Computed values

MgPd (111) [Pm-3m] with a Bi3Se4 (0001) [R-3m] overlayer by r2SCAN+rVV10 → W_sep 1.37 J m⁻², minimum atom–atom distance between film and substrate 2.67 Å, contact potential difference 0.505 eV
Fm-3m LaSe(100) on I4/mmm BaO2(001) by r2SCAN+rVV10 (remark: this method failed a lab check: work of separation) → W_sep 2.23 J m⁻²
zirconium diselenide (0001) [P-3m1] with a zirconium dichloride (0001) [R3m] overlayer by r2SCAN+rVV10 → W_sep 0.273 J m⁻², minimum atom–atom distance between film and substrate 3.36 Å, dipole-induced potential shift at the interface -1.19 eV
tin dioxide (100) [P4_2/mnm] with a Ti2AlN (0001) [P6_3/mmc] overlayer by r2SCAN+rVV10 (remark: this method failed a lab check: work of separation) → W_sep 5.21 J m⁻²
KDyS2 (0001) [R-3m] with a strontium zinc oxide (001) [Pnma] overlayer by r2SCAN+rVV10 → W_sep 0.332 J m⁻², minimum atom–atom distance between film and substrate 2.72 Å, dipole-induced potential shift at the interface 0.641 eV
P4/nmm Bi2OS2(001) on Fd-3m Si(110), fit 4 by r2SCAN+rVV10 → W_sep 1.21 J m⁻², minimum atom–atom distance between film and substrate 2.12 Å, dipole-induced potential shift at the interface -0.750 eV
molybdenum disulfide (0001) [P6_3/mmc] with a Ba2ZnSb2 (011) [Ibam] overlayer by r2SCAN+rVV10 → W_sep 0.414 J m⁻², minimum atom–atom distance between film and substrate 2.59 Å, dipole-induced potential shift at the interface -0.775 eV
Ti3O (0001) [P-31c] with an AuSn (0001) [P6_3/mmc] overlayer by r2SCAN+rVV10 → W_sep 2.92 J m⁻², minimum atom–atom distance between film and substrate 2.58 Å, contact potential difference -0.398 eV
bismuth vanadate (110) [C2/c] with a zinc metavanadate (001) [C2/m] overlayer, lattice match 3 by r2SCAN+rVV10 → W_sep 0.864 J m⁻², minimum atom–atom distance between film and substrate 1.84 Å, dipole-induced potential shift at the interface 0.206 eV
SmRh (100) [Pm-3m] with a copper (100) [Fm-3m] overlayer, lattice match 3 by r2SCAN+rVV10 → W_sep 3.91 J m⁻², minimum atom–atom distance between film and substrate 2.54 Å, contact potential difference 0.441 eV
sodium iodide (100) [Fm-3m] with a titanium diselenide (0001) [P-3m1] overlayer by r2SCAN+rVV10 (remark: this method failed a lab check: work of separation) → W_sep 0.222 J m⁻²
hafnium diselenide (0001) [P-3m1] with a Cu2CdSiS4 (010) [Pmn2_1] overlayer by r2SCAN+rVV10 → W_sep 0.307 J m⁻², minimum atom–atom distance between film and substrate 2.97 Å, dipole-induced potential shift at the interface 0.123 eV
platinum (100) [Fm-3m] with an Y3Ge5 (011) [Fdd2] overlayer, lattice match 2 by r2SCAN+rVV10 → W_sep 4.29 J m⁻², minimum atom–atom distance between film and substrate 2.37 Å, contact potential difference -1.37 eV
P63/mmc MnAs(10-10) on Fm-3m TiN(100) by r2SCAN+rVV10 → W_sep 1.02 J m⁻², minimum atom–atom distance between film and substrate 2.67 Å, contact potential difference 2.08 eV
P-3m1 HfSe2(0001) on Fm-3m CaF2(111) by r2SCAN+rVV10 → W_sep 0.296 J m⁻², minimum atom–atom distance between film and substrate 3.38 Å, dipole-induced potential shift at the interface -0.368 eV
lead chlorofluoride (001) [P4/nmm] with a bismuth oxyiodide (001) [P4/nmm] overlayer by r2SCAN+rVV10 → W_sep 0.342 J m⁻², minimum atom–atom distance between film and substrate 3.71 Å, dipole-induced potential shift at the interface -0.265 eV
Mg4Nb2O9 (0001) [P-3c1] with a beryllium (0001) [P6_3/mmc] overlayer by r2SCAN+rVV10 (remark: this method failed a lab check: work of separation) → W_sep 0.496 J m⁻²
lithium selenide (110) [Fm-3m] with a hafnium silicate (100) [I4_1/amd] overlayer by r2SCAN+rVV10 → W_sep 1.16 J m⁻², minimum atom–atom distance between film and substrate 1.96 Å, dipole-induced potential shift at the interface 0.477 eV
barium selenide (100) [Fm-3m] with a cadmium telluride (100) [F-43m] overlayer by r2SCAN+rVV10 → W_sep 0.564 J m⁻², minimum atom–atom distance between film and substrate 2.71 Å, dipole-induced potential shift at the interface 1.41 eV
Fm-3m Ir(100) on I41/amd HfSiO4(101) by r2SCAN+rVV10 (remark: this method failed a lab check: work of separation) → W_sep 1.61 J m⁻²
hafnium trisulfide (001) [P2_1/m] with a cesium tellurium chloride (100) [Fm-3m] overlayer, lattice match 2 by r2SCAN+rVV10 → W_sep 0.142 J m⁻², minimum atom–atom distance between film and substrate 3.39 Å, dipole-induced potential shift at the interface -0.0334 eV
yttrium scandate (100) [Pnma] with a NdPt2 (110) [Fd-3m] overlayer by r2SCAN+rVV10 (remark: this method failed a lab check: work of separation) → W_sep 1.86 J m⁻²
bismuth tetratitanate (100) [C2/c] with a Cd2GeAs4 (001) [Pnma] overlayer by r2SCAN+rVV10 → W_sep 0.305 J m⁻², minimum atom–atom distance between film and substrate 2.32 Å, dipole-induced potential shift at the interface 0.736 eV
zinc silicon nitride (010) [Pna2_1] with a boron arsenide (110) [F-43m] overlayer by r2SCAN+rVV10 → W_sep 1.78 J m⁻², minimum atom–atom distance between film and substrate 1.42 Å, dipole-induced potential shift at the interface 0.776 eV
Pm-3m PrMg(100) on Im-3m Fe(100), fit 4 by r2SCAN+rVV10 → W_sep 2.24 J m⁻², minimum atom–atom distance between film and substrate 2.63 Å, contact potential difference -1.22 eV
nickel monoaluminide (111) [Pm-3m] with a tantalum diantimonide (20-1) [C2/m] overlayer, lattice match 3 by r2SCAN+rVV10 → W_sep 2.10 J m⁻², minimum atom–atom distance between film and substrate 2.33 Å, contact potential difference 0.471 eV
indium antimonide (100) [F-43m] with a KAs (001) [P2_12_12_1] overlayer by r2SCAN+rVV10 → W_sep 0.648 J m⁻², minimum atom–atom distance between film and substrate 2.78 Å, dipole-induced potential shift at the interface -2.97 eV
RbLaO2 (10-14) [R-3m] with a magnesium germanium arsenide (001) [I-42d] overlayer by r2SCAN+rVV10 → W_sep 0.516 J m⁻², minimum atom–atom distance between film and substrate 1.86 Å, dipole-induced potential shift at the interface 2.39 eV
iron borate (10-14) [R-3c] with a magnesium metavanadate (10-1) [C2/m] overlayer, lattice match 2 by r2SCAN+rVV10 → W_sep 0.729 J m⁻², minimum atom–atom distance between film and substrate 1.95 Å, dipole-induced potential shift at the interface -0.136 eV
CaGeN2 (001) [I-42d] with a zirconium digermanide (010) [Cmcm] overlayer by r2SCAN+rVV10 (remark: this method failed a lab check: work of separation) → W_sep 2.47 J m⁻²
strontium hydride (001) [Pnma] with a zinc sulfide (10-10) [P6_3mc] [4H polytype] overlayer by r2SCAN+rVV10 → W_sep 1.13 J m⁻², minimum atom–atom distance between film and substrate 1.66 Å, dipole-induced potential shift at the interface 2.60 eV
barium titanate (100) [Amm2] with a lanthanum oxyselenide (01-11) [P-3m1] overlayer by r2SCAN+rVV10 → W_sep 1.53 J m⁻², minimum atom–atom distance between film and substrate 1.95 Å, dipole-induced potential shift at the interface -0.793 eV